| Compound | Space group | System | Theory | Remark | Result | experiment |
|---|---|---|---|---|---|---|
| intermetallic Sc2Ni5Cu5 | No. 47 | neutral Sc monovacancy (V_Sc) (next to 10 Cu and 8 Ni), 24-atom simulation cell | r²SCAN | - | average displacement of first-nearest-neighbor atoms away from the defect site -0.007 angstrom; maximum displacement of a host atom from its unrelaxed position 0.126 angstrom | - |
| strontium calcium telluride SrCa2Te3 | No. 164 | - | HSE06 | - | volume per atom 34.1 Å3/atom | - |
| CoPTe | No. 29 | - | PBEsol | - | volume per atom 16.1 Å3/atom | - |
| Ti2CoNiSi2 | Pmc21 | neutral Ni vacancy, 24-atom cell | PBEsol | doubtful: the average over energy may be far from the value at the Fermi level itself, and can even change the other way | density of states within about 0.4 eV of the Fermi energy 0.783 states/eV per atom | - |
| intermetallic Pd2CuIn (100) | No. 139 | 8.1 Å slab | HSE06 | - | density of states within about 0.2 eV of the Fermi energy 0.321 states/eV per atom | - |
| yttrium silver aluminum germanide Y3AgAl3Ge2 | No. 189 | (10-10) facet, 12.1 Å slab | r²SCAN | - | γ_surf 1.12 J m-2 | - |
| wurtzite gallium(III) nitride | No. 186 | substitutional Na on the Ga site (Na_Ga), 1 out of 18 | HSE06 | - | calculated maximum bandgap in the neighbourhood of the Fermi energy 1.930 eV; calculated gap between the highest occupied and lowest unoccupied levels 0.165 eV; net spin magnetization integrated over the cell 2 μB; maximum spin magnetic moment on a single atom 0.345 μB | undoped GaN (hexagonal, P63mc): band gap 3.4 eV |
| titanium gallium fluoride TiGa2F8 | No. 12 | - | HSE06 | - | heat of formation -2.93 eV/atom | - |
| sodium niobium vanadium sulfide Na2NbVS4 | No. 187 | neutral S monovacancy (v_S) (3-fold site), 32-atom simulation cell | r²SCAN | doubtful: a label or description may not fit the structure that was computed | average displacement of first-nearest-neighbor atoms away from the defect site 0.167 angstrom; maximum displacement of a host atom from its unrelaxed position 0.369 angstrom | - |
| intermetallic TiRu4Al3 | No. 139 | neutral Al monovacancy (V_Al) (site 2 of 2), 32-atom simulation cell | HSE06 | - | density of states within about 0.4 eV of the Fermi energy 0.565 states/eV per atom | - |
| intermetallic HfNi2ZnAl4 | No. 139 | neutral Hf monovacancy (V_Hf), 32-atom simulation cell | HSEsol | - | density of states within about 0.4 eV of the Fermi energy 0.286 states/eV per atom | - |
| titanium germanide Ti2Ge | No. 140 | - | PBEsol+DMFT | - | largest screened d-shell local moment in the paramagnetic phase 0.097 μB; max. d-shell μ_inst 1.650 μB; quasiparticle mass enhancement 1.184 | - |
| copper(I) tetracyanoborate | No. 215 | substitutional Ag on the Cu site (Ag_Cu), 1 out of 4 | PET-OMat-S (machine-learned potential) | - | substitutional energy 0.82 eV | - |
| ordered In0.5Ga0.5Sb (110) | No. 26 | 15.4 Å slab | SCAN+rVV10 | - | calculated electronic band gap 0.43 eV | bulk In0.5Ga0.5Sb (alloy, F-43m): band gap 0.43 eV |
| silver telluride Ag3Te2 | No. 113 | (001) facet, 20.5 Å slab | r2SCAN+SOC | - | density of states within about 0.2 eV of the Fermi energy 0.649 states/eV per atom | - |
| BiBa4TeO | No. 11 | neutral Bi monovacancy (V_Bi), relative to the pure elements, supercell of 28 atoms | r²SCAN | - | formation energy 3.86 eV | - |